Computed values

Within M08-HX, ordered Ga0.5Al0.5Sb (P3m1, trigonal) (+2% uniaxial strain along [0001], other dimensions held) is found to have a theoretical energy gap of 3.13 eV.

SrPtZn2 (R-3m) (on the lattice of SrPtAl2) was studied in HISS, where its theoretical energy gap equals 0.00 eV.

Within M05-2X, ordered Mg0.375Cd0.375Zn0.25O (P4mm, tetragonal) is found to have a theoretical energy gap of 5.24 eV.

Within HSE06, BiAlO3 (R-3c, rhombohedral) is found to have a theoretical energy gap of 3.58 eV.

ZrAgCd2 (P4/mmm) (on the lattice of ZrAgIn2) was studied in HSE06, where its theoretical energy gap equals 0.00 eV.

MoVS4 (P-6m2, hexagonal) was studied in r²SCAN+rVV10, where its theoretical energy gap equals 0.00 eV.

AuAlSe2 (P42/m, tetragonal) (on the lattice of AgAlSe2) was studied in evGW@r²SCAN, where its theoretical energy gap equals 4.62 eV.

Sr3VAsO8 (R3m, rhombohedral) was studied in TM, where its theoretical energy gap equals 3.98 eV.

Within AM05, BaMgSe2 (Cmcm) (on the lattice of BaMgS2) is found to have a theoretical energy gap of 1.79 eV.

ordered Zn0.5Hg0.5GeO3 (R3, rhombohedral) was studied in GW (G0W0@r²SCAN), where its theoretical energy gap equals 2.48 eV.

La2Ir2Zn (Immm, orthorhombic) (on the lattice of La2Ni2Zn) was studied in BLYP, where its theoretical energy gap equals 0.00 eV.

Within SCAN+rVV10, ScCl3 (R-3, rhombohedral) is found to have a theoretical energy gap of 4.12 eV.